Simulation summary

At the optB88-vdW//rev-vdW-DF2 level, the elementary step *Al(CH3CH(CH2)CH3) → *Al + *CH3CH(CH2)CH3 on the Al termination of NiAl(100) (remark: the same calculation in rev-vdW-DF2 missed its lab check; the barrier may be too low, as DFT didn't follow the whole path) shows an activation barrier from the adsorbed reactant of 0.74 eV. At the CCSD(T)//ωB97X-D3(BJ) level, the gas-phase dissociation SbCl2(OiPr) → SbCl(OiPr) + Cl (remark: not checked against measurements) shows a bond dissociation energy at 0 K of 3.57 eV. According to HSE06 on r2SCAN geometries, an O atom (bonded to 3 Ga; 2.75 Å from the defect) at an O vacancy holding one H (charge -1; as H on metal; the missing O was bonded to 2 Ga and 1 Zn; nearest metals Ga at 1.7 Å, Ga at 2.0 Å, Zn at 2.2 Å, Ga at 3.6 Å and Ga at 3.6 Å) in amorphous Ga-Zn oxide (Ga:Zn = 1:1) (remark: such values missed their lab check; a learned potential made the glass; metals trap two of the electrons) has a quadrupole coupling C_Q of ¹⁷O of 5.69 MHz. According to r2SCAN, an O atom (bonded to 3 In; 2.71 Å from the defect) at an O vacancy (charge 0; the missing O was bonded to 4 In; nearest metals In at 1.7 Å, In at 2.2 Å, In at 2.4 Å, In at 2.8 Å and In at 3.3 Å) in a-InGaO (In:Ga = 3:1) (remark: not checked against measurements; a learned potential made the glass; it may ionize in a larger cell; with the core hole its sign may differ) has an initial-state O 1s binding-energy shift (relative to its element's mean in the defect-free film) of -0.26 eV and an initial-state O 1s binding-energy shift (relative to the same atom without the defect) of 0.19 eV. According to HSE06 on r2SCAN geometries, an O atom (bonded to 2 Ga and 1 Zn; 3.07 Å from the defect) at interstitial H (charge -1; as a hydroxyl; nearest metals Ga at 2.4 Å, Ga at 2.5 Å, Ga at 2.5 Å, Ga at 2.6 Å and Zn at 2.6 Å) in a-GaZnO (Ga:Zn = 5:1) (remark: such values missed their lab check; a learned potential made the glass; metals trap two of the electrons; includes a lasting rearrangement of the glass) has a quadrupole coupling C_Q of ¹⁷O of 5.13 MHz. At the HSE06 on r2SCAN geometries level, an O atom (bonded to 3 In and 1 Zn; 3.32 Å from the defect) at an O vacancy holding two H (charge +2; as one H on metal and a hydroxyl; the missing O was bonded to 2 Ga and 1 Zn; nearest metals Ga at 1.8 Å, Zn at 1.9 Å, Ga at 2.8 Å, Ga at 3.2 Å and In at 3.5 Å) in amorphous 10:1:1 indium-gallium-zinc oxide (remark: such values missed their lab check; a learned potential made the glass) shows a quadrupole coupling C_Q of ¹⁷O of 2.72 MHz. According to r2SCAN+rVV10//rev-vdW-DF2, the reaction ScI3* → ScI2* + I* on Al/Sc-terminated Al3Sc(111) precovered with 3.4 CH3CH(CH2)CH3 per nm² (1.16 nm² cell) (remark: the same calculation in rev-vdW-DF2 missed its lab check on clean surfaces' barriers; the barrier may be too high, as the path starts above the reactants' lowest state; the saddle has no imaginary mode on a rigid slab; the layer rearranges into a higher form than its reference, and a lower one may exist) has an energy of the transition state less that on the clean surface, both relative to the gas of 2.07 eV. According to r2SCAN, the Al_Hf–Ti_Hf complex in ordered Hf0.5Zr0.5O2 (space group Pc, #7) (an ordered alloy, in its lowest form at each charge) (remark: the pair may not be bound; the supercell may bias an open shell's anisotropy; not checked against measurements) has a lowest principal value of the elastic dipole (positive if it expands the crystal) (charge -3, Fermi level at the valence band top) of -1.4 eV, a middle principal value of the elastic dipole (positive if it expands the crystal) (charge -3, Fermi level at the valence band top) of 2.4 eV and a highest principal value of the elastic dipole (positive if it expands the crystal) (charge -3, Fermi level at the valence band top) of 10.1 eV. At the r2SCAN level, extra O atom at an interstitial site near the amorphous Al2O3/amorphous InGa3Zn2O8 interface (5.4 Å into the amorphous Al2O3 from interface 1, bonded to 1 Al + 1 O at charge 0, bonded to 3 Al at charge -2) (remark: one site in one model; the same calculation in HSE06 missed its lab check) shows an effective correlation energy U (charge -1) of -1.02 eV. According to transition-state theory on RPBE, a single In adatom at an A step (with a square microfacet) of Ni(111) (remark: the same calculation in r2SCAN+rVV10 missed its lab check on barriers; only a scale, as the barrier is under 3 kT) has a rate per path of hopping on the terrace (25 °C) of 2.2e+11 s⁻¹, a rate per path of hopping on the terrace (100 °C) of 2.8e+11 s⁻¹, a rate per path of hopping on the terrace (250 °C) of 3.7e+11 s⁻¹ and a rate per path of hopping on the terrace (400 °C) of 4.3e+11 s⁻¹. According to ωB97M-V//r2SCAN+rVV10, Zr(NMe2)4 adsorbed on Si(100)-(2×1), with one NH2 and one H on each dimer, and every NH2 on the same side of the row (coverage 0.85 per nm², intact) (remark: not checked against measurements) has an adsorption energy (negative if bound) of -1.03 eV. At the HSE06 level, the Si_Hf–Vac_O complex in zircon-type HfO4Si (charge -1, spin 1/2, about C1 symmetry, nucleus: Si with 3 O at 1.74 to 1.76 Å, part of the defect and with the most spin) (remark: the isotropic part lacks core polarization) shows a principal ²⁹Si hyperfine value (smallest in size) of -2355 MHz, a principal ²⁹Si hyperfine value (middle in size) of -2357 MHz and a principal ²⁹Si hyperfine value (largest in size) of -2505 MHz.